r²SCAN on HSE06 geometries gives the point defect Bi_Zr in monoclinic ZrO2 (charge 0, spin 1/2, about C1 symmetry, nucleus: O with 2 Zr at 2.07 to 2.09 Å and 1 Bi at 2.20 Å, 2.2 Å from the atom with the most spin) (remark: this charge is never the stable one; in a test radical the isotropic part was over 25% off the all-electron value) an isotropic ¹⁷O hyperfine coupling a of -16.9 MHz and an axial ¹⁷O hyperfine coupling b (A∥ = a + 2b) of -12.8 MHz. r²SCAN on HSE06 geometries predicts that the point defect Sc_Hf in zircon-type HfSiO4 (charge 0, spin 1/2, about C1 symmetry, nucleus: O with 1 Si at 1.67 Å, 1 Hf at 2.16 Å and 1 Sc at 2.71 Å, with the most spin) (remark: a lower, rearranged state exists; in a test radical the isotropic part was over 25% off the all-electron value) has an isotropic ¹⁷O hyperfine coupling a of -72.0 MHz and an axial ¹⁷O hyperfine coupling b (A∥ = a + 2b) of -84.9 MHz. r²SCAN on HSE06 geometries gives a Ca_Hf-Ta_Hf pair in monoclinic HfO2 (charge -2, spin 1/2, about C1 symmetry, nucleus: O with 1 Ta at 2.04 Å and 2 Hf at 2.06 to 2.12 Å, 2.04 Å from the atom with the most spin) (remark: in a test radical the isotropic part was over 25% off the all-electron value) an isotropic ¹⁷O hyperfine coupling a of -0.62 MHz and an axial ¹⁷O hyperfine coupling b (A∥ = a + 2b) of -3.08 MHz. r²SCAN on HSE06 geometries predicts that the point defect Li_Mg in MgO (Fm-3m) (charge +1, spin 1, about Cs symmetry, nucleus: O with 6 Mg at 2.08 to 2.14 Å, 2.96 Å from the atom with the most spin, mean of 2 alike) (remark: HSE06, which gave the structure, may spread the hole too far; in a test radical the isotropic part was over 25% off the all-electron value) has an isotropic ¹⁷O hyperfine coupling a of -2.25 MHz and an axial ¹⁷O hyperfine coupling b (A∥ = a + 2b) of -3.31 MHz. r²SCAN on HSE06 geometries predicts that a N_O-Sr_La pair in A-La2O3 (charge +3, spin 1/2, on the O site with 4 La at a mean 2.39 Å, about C1 symmetry, nucleus: O with 1 N at 1.35 Å, 1 Sr at 2.45 Å and 3 La at 2.52 to 3.26 Å, 1.35 Å from the atom with the most spin, mean of 2 alike) (remark: in a test radical the isotropic part was over 25% off the all-electron value) has an isotropic ¹⁷O hyperfine coupling a of -30.8 MHz and an axial ¹⁷O hyperfine coupling b (A∥ = a + 2b) of -34.2 MHz. HSE gives a F_O-Ge_Al pair in α-Al2O3 (R-3c) (charge +1, spin 1/2, about C1 symmetry, nucleus: O with 1 Ge at 1.88 Å and 3 Al at 1.89 to 2.05 Å, 1.88 Å from the atom with the most spin) (remark: this charge is never the stable one) an isotropic ¹⁷O hyperfine coupling a of -8.49 MHz, an axial ¹⁷O hyperfine coupling b (A∥ = a + 2b) of -3.41 MHz, a net spin on the atom (in its Voronoi cell) of 0.016 electrons, a net s spin on the atom (in its PAW sphere) of 0.001 electrons and a net p spin on the atom (in its PAW sphere) of 0.013 electrons. HSE predicts that the point defect Mg_Ge in α-quartz GeO2 (charge +2, spin 2, about C1 symmetry, nucleus: O with 1 Ge at 1.82 Å and 1 Mg at 2.13 Å, 3.07 Å from the atom with the most spin, mean of 3 alike) (remark: a lower, rearranged state exists; the ground state is unsure) has an isotropic ¹⁷O hyperfine coupling a of -12.6 MHz, an axial ¹⁷O hyperfine coupling b (A∥ = a + 2b) of -33.6 MHz, a quadrupole coupling eQVzz/h of ¹⁷O of -14.4 MHz, a field-gradient asymmetry η of 0.69, a net spin on the atom (in its Voronoi cell) of 0.924 electrons and a net s spin on the atom (in its PAW sphere) of 0.013 electrons. r²SCAN on HSE06 geometries gives an Al_Hf-N_O pair in ZrHfO4 (Pc) (polar orthorhombic phase, Hf and Zr in alternate (001) planes, charge +1, spin 1/2, on the O site with 2 Hf and 1 Zr at a mean 2.11 Å, about C1 symmetry, nucleus: O with 1 N at 1.40 Å, 1 Hf at 2.15 Å and 1 Zr at 2.29 Å, 1.4 Å from the atom with the most spin) (remark: in a test radical the isotropic part was over 25% off the all-electron value) an isotropic ¹⁷O hyperfine coupling a of -18.6 MHz and an axial ¹⁷O hyperfine coupling b (A∥ = a + 2b) of -18.6 MHz. HSE predicts that a Zr_Si-Li_i pair in α-quartz SiO2 (P3221) (charge 0, spin 1/2, about C2 symmetry, nucleus: O with 2 Si at 1.61 Å, 3.39 Å from the atom with the most spin, mean of 2 alike) has an isotropic ¹⁷O hyperfine coupling a of -18.1 MHz, an axial ¹⁷O hyperfine coupling b (A∥ = a + 2b) of -1.03 MHz, a quadrupole coupling eQVzz/h of ¹⁷O of -5.52 MHz, a field-gradient asymmetry η of 0.22, a net spin on the atom (in its Voronoi cell) of 0.028 electrons and a net s spin on the atom (in its PAW sphere) of 0.002 electrons. DD-PBE0 on HSE06 geometries gives an In_Ga-Mg_Ga pair in β-Ga2O3 (C2/m) (charge 0, spin 1/2, on the Ga site with 6 O at a mean 2.00 Å and the Ga site with 6 O at a mean 2.00 Å, about C1 symmetry, nucleus: O with 3 Ga at 1.85 to 1.93 Å, 2.75 Å from the atom with the most spin) an isotropic ¹⁷O hyperfine coupling a of -5.57 MHz, an axial ¹⁷O hyperfine coupling b (A∥ = a + 2b) of -5.73 MHz, a quadrupole coupling eQVzz/h of ¹⁷O of 6.59 MHz and a net spin on the atom (in its Voronoi cell) of 0.030 electrons.